Calculated properties

compound & symmetry & system & measured & functional & remark & valence band maximum below the vacuum level [eV] \\
\hline
Ga$_5$PAs$_4$ & R3m & (11$\bar{2}$0) face, 6.0 Å film & - & GGA-PBEsol & - & 5.1 \\
gallium antimonide (GaSb) & - & (110) face, 12.8 Å film & ionisation energy 4.76 eV (single crystal, (110) face, photoelectric threshold) & HSE06 hybrid DFT & - & 4.8 \\
B$_2$NP & P3m1 & (11$\bar{2}$0) face, 8.7 Å film & - & GGA-PBE & - & 4.7 \\
rock-salt cesium bromide & - & (001) face, 14.4 Å film & CsBr (Pm-3m): ionisation energy 7.29 eV (photoelectric threshold) & DFT-LDA & - & 5.7 \\
Sn2PtS4Se2 & C2/m & sheet, 2 layers & - & PBE+D3(BJ) & - & 6.0 \\
PbSnSTe & R3m & (11$\bar{2}$0) face, 4.4 Å film & - & GGA-PBE & - & 4.7 \\
ZnSb2O6 & P42/mnm & (100) surface, 9.4 Å film & - & GGA-PBEsol & - & 8.1 \\
In$_6$Se$_5$S & Cm & freestanding sheet, 2 layers & - & r²SCAN+D3(BJ) & doubtful & 6.0 \\
BeZnO2 & I-42d & (110) surface, 4.6 Å film & - & GGA-PBE & - & 6.2 \\
SnGeSSe & R3m & (11$\bar{2}$0) face, 6.0 Å film & - & GGA-PBEsol & - & 4.4 \\
sodium nitrite (NaNO$_2$) & Imm2 & (010) face, 13.6 Å film & - & r2SCAN meta-GGA & - & 6.6 \\
tungsten telluride (WTe$_2$) & - & Se$_\text{Te}$ in a sheet, 1 in 24 & - & GGA-PBEsol & - & 4.8 \\